First-principles data

## AuPdS4V2 (#164)
DFT (LDA) results
density of states within about 0.4 eV of the Fermi level: 0.399 states/eV per atom

## CaGe2IrMn (#119), Ni_Ir defect, dopant: Ni, 20%
DFT (PBEsol) results
lattice constant a: 4.009 Å
lattice constant c: 10.62 Å
mean distance from the doped site to its 4 nearest neighbours: 2.358 Å
change in volume per atom: -0.836 %

## CoGaMnRh (#216), (110) face, slab thickness = 8.2 Å
DFT (r2SCAN) results
surface energy: 1.95 J/m²

## NiTi (#62), (010) face, slab thickness = 8.1 Å
hybrid DFT (HSE06) results
computed band gap: 0.00 eV
lab value: bulk NiTi (austenite, Pm-3m): band gap 0 eV (metallic, no gap)

## Al4AuBa2Ga3 (#115), Al_Ga^× defect (4-fold site), cell size N_atoms = 30
BEEF-vdW results
density of states within about 0.4 eV of the Fermi level: 0.366 states/eV per atom

## Nb4Ta3Zr (#123), Hf_Zr defect, substitution level 1/4
DFT (PBEsol) results
substitution energy: -0.04 eV

## YRuCo2Ga4 (R-3m), (10-10) surface, 3.5 Å film
DFT (PBEsol) results
density of states within about 0.2 eV of the Fermi level: 0.885 states/eV per atom
spin polarisation near the Fermi level: -33.97 %
largest spin moment on one atom: 1.230 μB

## ordered Hf0.5Ti0.5N (#166)
r2SCAN+SOC results
computed band gap: 0.00 eV